Calculated properties

Compound & Symmetry & System & Functional & Remark & Result \\
\hline
MoN & Pnma & dissolved Mg, rich limits set by the pure elements or spontaneous vacancies, ignoring other compounds & r2SCAN meta-GGA & this method missed its lab check; the perfect host can distort, which makes this less sure; this route is in doubt & equilibrium activation energy Q for diffusion via Mo vacancies in the Mo-rich limit, measured from its lowest-energy site 3.57 eV; equilibrium activation energy Q for diffusion via Mo vacancies in the N-rich limit, measured from its lowest-energy site 2.55 eV \\
Mo$_3$Al & Pm$\bar{3}$n & Cu impurity, chemical potentials bounded by the elemental phases or spontaneous vacancy formation, competing compounds not considered & r2SCAN meta-GGA & this method missed its lab check; this route is in doubt & equilibrium activation energy Q for diffusion via Mo vacancies in the Mo-rich limit, measured from its lowest-energy site 7.17 eV; equilibrium activation energy Q for diffusion via Mo vacancies in the Al-rich limit, measured from its lowest-energy site 5.46 eV \\
molybdenum monophosphide (MoP) & P$\bar{6}$m2 & Be impurity, chemical potentials bounded by the elemental phases or spontaneous vacancy formation, competing compounds not considered & optB86b-vdW on r2SCAN geometries & the same calculation in r2SCAN missed its lab check; this route is in doubt & equilibrium activation energy Q for diffusion via Mo vacancies in the Mo-rich limit, measured from its lowest-energy site 8.28 eV; equilibrium activation energy Q for diffusion via Mo vacancies in the P-rich limit, measured from its lowest-energy site 4.45 eV \\
molybdenum monocarbide (MoC) & P$\bar{6}$m2 & W impurity, chemical potentials bounded by the elemental phases or spontaneous vacancy formation, competing compounds not considered & optB86b-vdW on r2SCAN geometries & the same calculation in r2SCAN missed its lab check & equilibrium activation energy Q for diffusion via Mo vacancies in the Mo-rich limit, measured from its lowest-energy site 9.51 eV; equilibrium activation energy Q for diffusion via Mo vacancies in the C-rich limit, measured from its lowest-energy site 9.06 eV \\
trimolybdenum silicide (Mo$_3$Si) & Pm$\bar{3}$n & Au impurity, chemical potentials bounded by the elemental phases or spontaneous vacancy formation, competing compounds not considered & r2SCAN meta-GGA & this method missed its lab check; this route is in doubt & equilibrium activation energy Q for diffusion via Mo vacancies in the Mo-rich limit, measured from its lowest-energy site 6.08 eV; equilibrium activation energy Q for diffusion via Mo vacancies in the Si-rich limit, measured from its lowest-energy site 3.87 eV \\
moly disilicide (MoSi$_2$) & I4/mmm & Pd impurity, chemical potentials bounded by the elemental phases or spontaneous vacancy formation, competing compounds not considered & r2SCAN meta-GGA & this method missed its lab check; may not be converged with the cell's size; this route is in doubt & equilibrium activation energy Q for diffusion via Mo vacancies in the Mo-rich limit, measured from its lowest-energy site 10.73 eV; equilibrium activation energy Q for diffusion via Si vacancies in the Mo-rich limit, measured from its lowest-energy site 2.60 eV; equilibrium activation energy Q for diffusion via Mo vacancies in the Si-rich limit, measured from its lowest-energy site 8.55 eV; equilibrium activation energy Q for diffusion via Si vacancies in the Si-rich limit, measured from its lowest-energy site 4.65 eV \\